* CsNiS2 in R-3m: GGA-PBEsol volume 20.8 Å³ per atom